When MgGe₃S₂Se₂ (space group R3̄m) is calculated with GGA-PBEsol, the mean atomic volume is 20.1 Å³ per atom.